Simulation summary

Ir₃HfB₄ [P6₃/m, #176], electrons in the conduction band
functional: HSE06 + spin-orbit coupling
absolute Seebeck coefficient S(T = 900 K) at doping level N = 1e+18 cm⁻³: 2 uV/K
absolute Seebeck coefficient S(T = 900 K) at doping level N = 1e+19 cm⁻³: 2 uV/K
absolute Seebeck coefficient S(T = 900 K) at doping level N = 1e+20 cm⁻³: 2 uV/K
absolute Seebeck coefficient S(T = 900 K) at doping level N = 1e+21 cm⁻³: 6 uV/K

gallium vanadate [Cmcm, #63], free holes
functional: r²SCAN + spin-orbit coupling
absolute Seebeck coefficient S(T = 900 K) at doping level N = 1e+18 cm⁻³: 761 uV/K
absolute Seebeck coefficient S(T = 900 K) at doping level N = 1e+19 cm⁻³: 563 uV/K
absolute Seebeck coefficient S(T = 900 K) at doping level N = 1e+20 cm⁻³: 367 uV/K
absolute Seebeck coefficient S(T = 900 K) at doping level N = 1e+21 cm⁻³: 188 uV/K

InGa3O6 [Cm]
functional: r2SCAN
maximum longitudinal piezoelectric coefficient e_33*: 1.96 C/m2
maximum longitudinal piezoelectric strain coefficient: 20.7 pC/N
maximum shear piezoelectric charge constant: 41.6 pC/N
hydrostatic d coefficient magnitude: 19.4 pC/N
maximum longitudinal piezoelectric voltage coefficient: 131 mV m/N
maximum thickness-mode electromechanical coupling coefficient k_t²: 17.7 %

ordered CaTe₀.₈Se₀.₂ [Immm, #71]
functional: r²SCAN+rVV10
rms vibrational amplitude of calcium along a single axis at T = 298 K: 0.107 Å
rms vibrational amplitude of tellurium along a single axis at T = 298 K: 0.097 Å
rms vibrational amplitude of selenium along a single axis at T = 298 K: 0.101 Å

olivine MgLiAsO₄, evaluated at temperature T = 300 K
functional: r2SCAN
lattice thermal conductivity (κ_l) along [100]: 2.5 W/(m K)
κ_L along b: 4.0 W/(m K)
c-axis phonon thermal conductivity k_ph: 3.7 W/(m K)

NiPdTe [Pnma]
functional: r2SCAN
Fermi-level density of states g(E_F) in the presence of SOC: 0.49 per eV per atom

beta-AgVO3 [Cm]
functional: r2SCAN
electron Fröhlich coupling constant: 3.81
E_b (electron polaron): 202 meV
polaron effective mass m*_p (electron): 11 m_e
Fröhlich α (holes): 5.55
average longitudinal optical (LO) phonon energy: 52 meV

FeMnS₂ [P4̄m2, #115]
functional: HSE06
high-frequency dielectric constant: 6.48
refractive index (RI): 2.55
optical birefringence: 0.509
electronic zero-frequency reflectivity R(0): 0.190
electronic polarizability α_e: 11.7 Å³ per formula unit

ScTe [P63/mmc]
functional: PBEsol + spin-orbit coupling
resistivity temperature coefficient α at 300 K: 0.36 % per K
specific electrical resistance at 77 K: 11 uOhm cm
resistivity of a 8 nm nanowire along the most favorable of the three axes at 300 K: 84 uOhm cm
electronic mean free path λ at T = 300 K weighted by contribution to the current: 5.4 nm
Drude relaxation time at 300 K: 14 fs
electronic thermal conductivity from the Wiedemann–Franz law at 300 K: 11 W/(m K)

RhFeSrO₆ [P312, #149]
functional: r²SCAN+U and HSE06
remark: signs depend on the cell's orientation
piezoelectric strain tensor component d14: -2.1 pC/N
piezoelectric strain tensor component d22: -2.3 pC/N

PtBaTeO₆ [P312, #149], electrons in the conduction band
functional: r²SCAN + spin-orbit coupling
absolute Seebeck coefficient S(T = 300 K) at doping level N = 1e+18 cm⁻³: -578 uV/K
absolute Seebeck coefficient S(T = 300 K) at doping level N = 1e+19 cm⁻³: -381 uV/K
absolute Seebeck coefficient S(T = 300 K) at doping level N = 1e+20 cm⁻³: -203 uV/K
absolute Seebeck coefficient S(T = 300 K) at doping level N = 1e+21 cm⁻³: -101 uV/K

MnSe₃O₉ [Cc, #9]
functional: r²SCAN+U and HSE06
frequency of the strongest IR mode: 791 1/cm
I_IR of the strongest band: 609 km/mol
total IR intensity: 6057 km/mol
ω_LO,max: 997 1/cm

wurtz-stannite CdCu₂SiS₄, Cu 2p3/2 core-level photoemission
functional: HSE06
VBM-referenced binding energy (BE): 929.43 eV

ordered Sr₀.₂₅Ca₀.₇₅S [Cmmm, #65], evaluated at temperature T = 600 K
functional: r2SCAN
lattice thermal conductivity (κ_l) along [100]: 4.8 W/(m K)
κ_L along b: 4.2 W/(m K)
c-axis phonon thermal conductivity k_ph: 5.5 W/(m K)

YScAs₂O₈ [I4̄m2, #119]
functional: r2SCAN
rms vibrational amplitude of yttrium along a single axis at T = 298 K: 0.063 Å
rms vibrational amplitude of scandium along a single axis at T = 298 K: 0.073 Å
rms vibrational amplitude of arsenic along a single axis at T = 298 K: 0.062 Å
rms vibrational amplitude of oxygen along a single axis at T = 298 K: 0.091 Å

InLuO₃ [P6₃cm, #185]
functional: r2SCAN
ω_LO,max: 645 1/cm